Simulation summary

amorphous SiO2 with 4.1 OH per nm², reaction O-H* + Ru(tmm)(CO)3 → O-Ru(CO)3(tmm·H)* (Ru(tmm)(CO)3 = tricarbonyl(trimethylenemethane)ruthenium) at a full inhibitor layer of (dimethylamino)trimethylsilane (bound by SiMe3(NMe2) + H* → SiC3H9* + C2H7N; 2.8 per nm²), 1.45 nm² cell by r2SCAN+rVV10 (remark: an unconfirmed saddle; one patch of a glass that a learned potential made; the slab has a lower form) → reacting H-C distance at the transition state 1.22 Å, reacting Ru-O distance at the transition state 3.03 Å, reacting O-H distance at the transition state 1.54 Å, reacting Ru-C distance at the transition state 2.53 Å
amorphous Al2O3 with 7.2 OH/nm², reaction O-H* + AlMe2(OiPr) → O-AlMe(OiPr)* + CH4 (AlMe2(OiPr) = isopropoxodimethylaluminium) at a full inhibitor layer of bis(dimethylamino)dimethylsilane (bound by SiMe2(NMe2)2 + H* → SiC4H12N* + C2H7N; 1.8 per nm²), 1.11 nm² periodic slab model by r2SCAN+rVV10 (remark: one patch of a glass that a learned potential made; the slab has a lower form) → reacting H-C distance at the transition state 1.57 Å, reacting Al-O distance at the transition state 1.86 Å, reacting O-H distance at the transition state 1.09 Å, reacting Al-C distance at the transition state 2.24 Å